At the PBEsol ΔSCF on r2SCAN+rVV10 geometries level, a C atom (bonded to H, 2 C and Ru, and to Ir of the surface) of intact adsorbed Ru(EtCp)2 on pristine Ir(111) (θ = 0.98 nm⁻²) (remark: its lab check passed, but had no case like this; partly dissociated, with a bond stretched by over 18%; at best metastable, as a reacted form is lower) shows a core-level C 1s binding energy (from the Fermi level, calibrated to one measured line) of 285.15 eV.

At the HSE06 ΔSCF on r2SCAN+rVV10 geometries level, a C atom (in C9H17HfN2O3; bonded to H, O and 2 C; one of 2 alike) of the adsorbed product of the step O-Hf(C5H5)(NMe2)2* + O3 → O-Hf(NMe2)2(C5H5O3)* (earlier: HfCp(NMe2)3 binds at O-H and loses NMe2 as HNMe2) on hydroxylated m-HfO<sub>2</sub>(-111) with terminal and bridging OH coverages of 2.3 and 2.3 nm⁻² (θ = 0.76 nm⁻²) (remark: its lab check passed, but had no case like this; the product may have lower forms) shows a core-level C 1s binding energy (from the vacuum level of the adsorbate-free surface, calibrated to one measured line) of 291.57 eV.

According to HSE06 ΔSCF on r2SCAN+rVV10 geometries, a C atom (in C2H6N; bonded to 3 H and N; 1.3 Å above the adsorbate-free surface's top heavy atom) of the adsorbed product of the step SiMe3(NMe2) → SiMe3* + NMe2* on clean monoclinic ZrO<sub>2</sub>(-111) surface (θ = 0.75 nm⁻²) (remark: its lab check passed, but had no case like this; the product may have lower forms) has a core-level C 1s binding energy (from the vacuum level of the adsorbate-free surface, calibrated to one measured line) of 290.71 eV.

At the HSE06 ΔSCF on r2SCAN+rVV10 geometries level, a C atom (bonded to H and 2 C; the 2nd highest in binding energy of 3 such) of gaseous ethylbenzene (PhEt) (isolated molecular species) shows a core-level C 1s binding energy (from the vacuum level, calibrated to one measured line) of 290.07 eV and a core-level C 1s binding-energy shift (relative to C bonded to 4 H in gaseous CH4) of -0.77 eV.

At the r2SCAN ΔSCF on r2SCAN+rVV10 geometries level, a C atom (in C12H15Hf; bonded to 3 H and C; one of 2 alike) of the adsorbed product of the step O-Hf(MeCp)2(OMe)* → O-HfH(MeCp)2* + H2C=O (earlier: Hf(MeCp)2Me(OMe) binds at O-H and loses Me as CH4) on (101) surface of α-cristobalite SiO<sub>2</sub> with a single-silanol density of 4.9 nm⁻² (θ = 0.61 nm⁻²) (remark: its lab check passed, but had no case like this; the product may have lower forms) shows a core-level C 1s binding energy (from the vacuum level of the adsorbate-free surface, calibrated to one measured line) of 290.62 eV.

According to PBEsol ΔSCF on r2SCAN+rVV10 geometries, a C atom (bonded to 2 H and 2 C; one of 3 alike) of gaseous tris(ethylcyclopentadienyl)yttrium (Y(EtCp)3) (isolated molecular species) (remark: its lab check passed, but lacked some of these elements) has a core-level C 1s binding energy (from the vacuum level, calibrated to one measured line) of 290.53 eV and a core-level C 1s binding-energy shift (relative to C bonded to 4 H in gaseous CH4) of -0.31 eV.

According to HSE06 ΔSCF on r2SCAN+rVV10 geometries, a C atom (in a molecule with no bond to the surface; bonded to 3 F and C; one of 2 alike) of intact adsorbed hexafluoroacetylacetone (enol) on (0001)-oriented α-Al<sub>2</sub>O<sub>3</sub> with its surface hydroxylated to 15.3 bridging OH per nm² (θ = 0.73 nm⁻²) (remark: its lab check passed, but had no case like this; at best metastable, as a reacted form is lower; less sure, as electrons probably drifted into a level that the hole pulls down) has a core-level C 1s binding energy (from the vacuum level of the adsorbate-free surface, calibrated to one measured line) of 298.05 eV.

According to r2SCAN ΔSCF on r2SCAN+rVV10 geometries, a C atom (bonded to H and 2 C, and to 3 Mo of the surface; one of 2 alike) of intact adsorbed MgCp2 on pristine Mo(110) (θ = 0.89 nm⁻²) (remark: its lab check passed, but had no case like this; partly dissociated, with a bond stretched by over 18%) has a core-level C 1s binding energy (from the Fermi level, calibrated to one measured line) of 284.63 eV.